titanium silicide (Ti3Si) in Fm-3m by DFT-LDA -> Fermi velocity averaged over the Fermi surface 1.898 10⁵ m/s